{"compound": "PbGe3SSe3", "space_group": "R3m", "method": "SevenNet-0 (machine-learned potential)", "remark": "doubtful: it relaxed to a cell whose proportions differ from the given one's by over 8%", "elastic constant C11 [GPa]": 55.29, "elastic constant C12 [GPa]": 24.62, "elastic constant C13 [GPa]": 19.83, "elastic constant C33 [GPa]": 27.29, "elastic constant C44 [GPa]": 1.79}
{"compound": "tetramanganese nitride", "space_group": "P-43m", "method": "MACE-MPA-0 (machine-learned potential)", "elastic constant C11 [GPa]": 98.18, "elastic constant C12 [GPa]": 84.33, "elastic constant C44 [GPa]": -9.39}
{"compound": "Lu3CuS3Te2", "space_group": "P-62m", "method": "DFT-PBE", "elastic constant C11 [GPa]": 57.23, "elastic constant C12 [GPa]": 45.83, "elastic constant C13 [GPa]": 24.04, "elastic constant C33 [GPa]": 51.66, "elastic constant C44 [GPa]": -0.49}
{"compound": "ZnMgPF", "space_group": "P-6m2", "method": "PET-MAD-S 1.6+D3(BJ) (machine-learned potential)", "elastic constant C11 [GPa]": 91.67, "elastic constant C12 [GPa]": 108.0, "elastic constant C13 [GPa]": 31.03, "elastic constant C33 [GPa]": 171.4, "elastic constant C44 [GPa]": 30.06}
{"compound": "body-centered cubic aluminum", "method": "DFT (LDA)", "remark": "doubtful: the cell is unstable against strain in DFT", "elastic constant C11 [GPa]": 50.12, "elastic constant C12 [GPa]": 85.39, "elastic constant C44 [GPa]": 43.46}
{"compound": "Ag2Se", "space_group": "Fm-3m", "method": "PET-OMat-S (machine-learned potential)", "elastic constant C11 [GPa]": 58.67, "elastic constant C12 [GPa]": 60.92, "elastic constant C44 [GPa]": 2.31}
{"compound": "Pb2SnPr2", "space_group": "P4/mbm", "method": "PET-OMat-S (machine-learned potential)", "elastic constant C11 [GPa]": 55.98, "elastic constant C12 [GPa]": 76.46, "elastic constant C13 [GPa]": 40.07, "elastic constant C33 [GPa]": 89.74, "elastic constant C44 [GPa]": 26.98}
{"compound": "SnLa2N2S2", "space_group": "P-6m2", "method": "PET-MAD-S 1.6 (machine-learned potential)", "elastic constant C11 [GPa]": 156.5, "elastic constant C12 [GPa]": 69.09, "elastic constant C13 [GPa]": 36.46, "elastic constant C33 [GPa]": 226.2, "elastic constant C44 [GPa]": -34.01}
{"compound": "Na2HCl", "space_group": "P4/mbm", "method": "PET-OMAD-S (machine-learned potential)", "elastic constant C11 [GPa]": 59.66, "elastic constant C12 [GPa]": 4.00, "elastic constant C13 [GPa]": -1.53, "elastic constant C33 [GPa]": 88.11, "elastic constant C44 [GPa]": -1.24}
{"compound": "PbGeAs2", "space_group": "R3m", "method": "PET-OMAD-S+D3(BJ) (machine-learned potential)", "elastic constant C11 [GPa]": 56.31, "elastic constant C12 [GPa]": 19.30, "elastic constant C13 [GPa]": 10.76, "elastic constant C33 [GPa]": 59.39, "elastic constant C44 [GPa]": -13.06}
{"compound": "Ir4GeSi", "space_group": "P-6m2", "method": "PET-OMat-S (machine-learned potential)", "elastic constant C11 [GPa]": 289.8, "elastic constant C12 [GPa]": 376.8, "elastic constant C13 [GPa]": 164.4, "elastic constant C33 [GPa]": 357.5, "elastic constant C44 [GPa]": 65.21}
{"compound": "Ga2NiTa", "space_group": "I4/mmm", "method": "SevenNet-l3i5 (machine-learned potential)", "elastic constant C11 [GPa]": 147.2, "elastic constant C12 [GPa]": 193.2, "elastic constant C13 [GPa]": 118.0, "elastic constant C33 [GPa]": 177.4, "elastic constant C44 [GPa]": 13.59}